DFT results

Calculations on BrCl3Cs2Zn in P21/m with HSEsol yield a volume of 35.0 Å³ per atom. Calculations on As3Cl2CsO4 in C2 with r2SCANh yield a formation energy of -1.41 eV per atom. With r2SCAN+D4, we obtain for HIS in P21 a density of 3.58 g/cm³ and an energy above competing phases of 94 meV/atom. With r2SCAN+U, we obtain for calcium nickel oxide (CaNi4O8) in R-3m a calculated band gap of 0.63 eV. Calculations on Ni3Pt in I4/mmm with PBE yield a volume of 12.2 Å³ per atom. Calculations on silver chloride (AgCl5) in R3m with PBE yield a calculated least direct gap of 1.53 eV. Calculations on BiCNb2 in P-3m1 with r2SCAN yield a volume of 18.2 Å³ per atom. Calculations on potassium thallium chromium oxide (KTl2CrO4) in Imm2 with r2SCAN+U yield a largest atomic moment of 0.79 μB, a magnetisation of 0.07 T, a size of the spin polarisation at Fermi level of 100 % and a lead of parallel spins over the best other order of 0.0 meV per magnetic atom. With r2SCAN, we obtain for barium mercury oxide (BaHgO2) in P63/mmc a formation energy of -1.75 eV per atom. Calculations on LaSeF in P63/mmc with HSE06 yield a formation energy of -3.23 eV per atom. With r2SCAN, we obtain for La4O4Se3 in Amm2 a shear modulus of 32 GPa and a Young's modulus of 84 GPa. With HSE06, we obtain for Cu6SnWS8 in F-43m a calculated band gap of 2.09 eV. With r2SCAN+U, with Eu²⁺ and U = 5 eV, we obtain for europium tantalum oxide (EuTa2O6) in Pnma a position of the lowest empty 4f level by r2SCAN+U of 13.6 eV and a position of the highest filled 4f level by r2SCAN+U of 2.8 eV. With r2SCAN, we obtain for nickel tin telluride (Ni2SnTe) in P-6m2 a calculated band gap of 0.00 eV. With r2SCAN, we obtain for Ac3Ni3Bi4 in I-43d a density of 10.57 g/cm³, an energy above competing phases of 146 meV/atom, a cohesive energy of 4.00 eV/atom and a states at Fermi level of 1.10 per eV per atom. With HSE06, we obtain for potassium sodium oxide (KNaO) in Fddd a volume of 18.0 Å³ per atom.